Calculated properties

When the (110) face of Ti-Ir-Pd-Cu compound TiIrPdCu (F-43m) (10.7 Å thin film) is calculated with r2SCAN, the mean nearest-neighbor separation is 2.561 Å, the slab thickness between the outermost nuclei is 8.863 Å and the minimum interatomic distance is 2.504 Å.
When the (001) surface of KCN (Pmmn) (5.3 Å film) is calculated with HSE06, the mean nearest-neighbor separation is 1.686 Å, the slab thickness between the outermost nuclei is 3.328 Å and the minimum interatomic distance is 1.169 Å.
When a sheet of V2MoS6 (C2/m) (1 layer) is calculated with r2SCAN+D3(BJ), the mean nearest-neighbor separation is 2.310 Å, the thickness d from the bottommost to the topmost atom is 3.147 Å, the cell parameter a is 3.186 Å and the lattice parameter b is 16.63 Å.
We ran r2SCAN on the CN2NbZr2(10-10) surface (P-3m1) (11.1 Å thin film) and found that its mean nearest-neighbor separation is 2.162 Å, its slab thickness between the outermost nuclei is 9.951 Å and its minimum interatomic distance is 1.951 Å.
When the (100) surface of Pd5Ag7 (C2/m) (6.4 Å film) is calculated with r2SCAN, the mean nearest-neighbor separation is 2.794 Å, the slab thickness between the outermost nuclei is 4.892 Å and the minimum interatomic distance is 2.738 Å.
We ran r2SCAN on the (001) face of potassium palladium telluride (K2Pd3Te4) (Fmmm) (13.5 Å thin film) and found that its mean nearest-neighbor separation is 2.879 Å, its slab thickness between the outermost nuclei is 10.61 Å and its minimum interatomic distance is 2.630 Å.
When the (100) face of lanthanum cobalt oxide (LaCoO3) (Pnma) (10.6 Å thin film) is calculated with r2SCAN, the mean nearest-neighbor separation is 1.986 Å, the slab thickness between the outermost nuclei is 10.32 Å and the minimum interatomic distance is 1.837 Å.
We ran r2SCAN+D3(BJ) on a nanosheet of niobium rhenium selenide (Nb3ReSe8) (Cm) (2-layer-thick film) and found that its mean nearest-neighbor separation is 2.559 Å, its thickness d from the bottommost to the topmost atom is 9.818 Å and its mean interlayer distance is 6.446 Å.
When the B2 PtSc(110) surface (Pm-3m) (6.9 Å thin film) is calculated with r2SCAN, the mean nearest-neighbor separation is 2.766 Å, the slab thickness between the outermost nuclei is 4.661 Å and the minimum interatomic distance is 2.683 Å.
When the (110) surface of Hf2Pt3Pd (P4mm) (4.8 Å film) is calculated with r2SCAN, the mean nearest-neighbor separation is 2.642 Å, the slab thickness between the outermost nuclei is 2.320 Å and the minimum interatomic distance is 2.622 Å.
When the (11-20) face of Pd-Cu-Sn compound PdCu2Sn2 (P-6m2) (8.8 Å thin film) is calculated with r2SCAN, the mean nearest-neighbor separation is 2.586 Å, the slab thickness between the outermost nuclei is 7.532 Å and the minimum interatomic distance is 2.523 Å.
When the (11-20) face of Ag-Cu compound Ag2Cu5 (R-3m) (5.3 Å thin film) is calculated with r2SCAN, the mean nearest-neighbor separation is 2.477 Å, the slab thickness between the outermost nuclei is 4.445 Å and the minimum interatomic distance is 2.403 Å.
We ran r2SCAN on the (100) face of Pd-Cu-Sn compound Pd4Cu3Sn2 (C2/m) (8.0 Å thin film) and found that its mean nearest-neighbor separation is 2.598 Å, its slab thickness between the outermost nuclei is 6.782 Å and its minimum interatomic distance is 2.403 Å.
We ran r2SCAN on the (110) face of Ni-Au-In compound NiAu5In4 (C2/m) (11.8 Å thin film) and found that its mean nearest-neighbor separation is 2.677 Å, its slab thickness between the outermost nuclei is 10.60 Å and its minimum interatomic distance is 2.607 Å.
We ran r2SCAN on the (11-20) face of potassium lithium rhodium fluoride (KLiRhF6) (P312) (7.8 Å thin film) and found that its mean nearest-neighbor separation is 1.936 Å, its slab thickness between the outermost nuclei is 7.209 Å and its minimum interatomic distance is 1.710 Å.
When the (110) surface of Hg2SeTe (Pmn21) (12.0 Å film) is calculated with r2SCAN, the mean nearest-neighbor separation is 2.594 Å, the slab thickness between the outermost nuclei is 11.95 Å and the minimum interatomic distance is 2.467 Å.
When a nanosheet of PtS4Se2Sn2 (Cm) (1-layer slab) is calculated with HSE06+D3, the mean nearest-neighbor separation is 2.486 Å, the thickness d from the bottommost to the topmost atom is 3.067 Å, the cell parameter a is 3.654 Å and the lattice parameter b is 18.87 Å.
We ran PBEsol on a (110) thin film of potassium nickel oxide (K2NiO2) (thickness ≈ 11 Å, Fe substituted for the outermost Ni) and found that its mean nearest-neighbor separation is 2.087 Å, its thickness d from the bottommost to the topmost atom is 8.980 Å and its substituent–host nearest-neighbor distance in the film is 1.732 Å.
When the (010) surface of K2PbSeTe (P21/m) (6.8 Å film) is calculated with HSE06, the mean nearest-neighbor separation is 2.959 Å, the slab thickness between the outermost nuclei is 5.994 Å and the minimum interatomic distance is 2.633 Å.
We ran r2SCAN on the (110) surface of MgPd2Zn (P4/mmm) (6.2 Å film) and found that its mean nearest-neighbor separation is 2.621 Å, its slab thickness between the outermost nuclei is 4.467 Å and its minimum interatomic distance is 2.525 Å.
When the (001) face of Fe-Co-Ni compound FeCoNi (Pnma) (14.9 Å thin film) is calculated with PBEsol, the mean nearest-neighbor separation is 2.407 Å, the slab thickness between the outermost nuclei is 13.43 Å and the minimum interatomic distance is 2.347 Å.
We ran PBEsol on a (101) film of CaCu4Zn2 (about 8 Å thick (on the ordered crystal's own axes), with Au for the outermost Cu) and found that its mean nearest-neighbor separation is 2.521 Å, its thickness d from the bottommost to the topmost atom is 6.534 Å and its substituent–host nearest-neighbor distance in the film is 2.519 Å.
When the (010) face of Mg-Mn-Zn compound MgMnZn6 (Amm2) (12.4 Å thin film) is calculated with PBEsol, the mean nearest-neighbor separation is 2.541 Å, the slab thickness between the outermost nuclei is 11.59 Å and the minimum interatomic distance is 2.436 Å.
We ran PBEsol on the (010) surface of ZrPdSn (Pnma) (9.0 Å film) and found that its mean nearest-neighbor separation is 2.710 Å, its slab thickness between the outermost nuclei is 7.304 Å and its minimum interatomic distance is 2.579 Å.
When the (010) surface of Ga3NAsSb (Imm2) (9.8 Å film) is calculated with r2SCAN, the mean nearest-neighbor separation is 2.213 Å, the slab thickness between the outermost nuclei is 8.752 Å and the minimum interatomic distance is 1.911 Å.
We ran PBEsol on the (010) face of Fe-Zn compound Fe5Zn (Cmmm) (5.9 Å thin film) and found that its mean nearest-neighbor separation is 2.426 Å, its slab thickness between the outermost nuclei is 4.117 Å and its minimum interatomic distance is 2.399 Å.
We ran r2SCAN on the (101) face of Ag-Cu compound AgCu9 (P4/mmm) (7.7 Å thin film) and found that its mean nearest-neighbor separation is 2.470 Å, its slab thickness between the outermost nuclei is 6.837 Å and its minimum interatomic distance is 2.432 Å.
We ran r2SCAN on the Ba2PSb2Sc2(100) surface (I4/mmm) (9.8 Å thin film) and found that its mean nearest-neighbor separation is 2.834 Å, its slab thickness between the outermost nuclei is 8.636 Å and its minimum interatomic distance is 2.454 Å.
We ran r2SCAN on the (10-10) surface of Hf3IrAl3Si2 (P-62m) (5.7 Å film) and found that its mean nearest-neighbor separation is 2.585 Å, its slab thickness between the outermost nuclei is 4.417 Å and its minimum interatomic distance is 2.532 Å.
When the GeTe(110) surface (P4/m) (13.8 Å thin film) is calculated with r2SCAN, the mean nearest-neighbor separation is 2.697 Å, the slab thickness between the outermost nuclei is 11.45 Å and the minimum interatomic distance is 2.650 Å.
We ran r2SCAN+D3(BJ) on a nanosheet of BrISc (P21/m) (1-layer slab) and found that its mean nearest-neighbor separation is 2.798 Å, its thickness d from the bottommost to the topmost atom is 3.798 Å, its cell parameter a is 3.895 Å and its lattice parameter b is 6.664 Å.
We ran PBEsol on the (100) face of Co-Pt-Cu compound CoPtCu (I4mm) (6.7 Å thin film) and found that its mean nearest-neighbor separation is 2.423 Å, its slab thickness between the outermost nuclei is 5.904 Å and its minimum interatomic distance is 2.243 Å.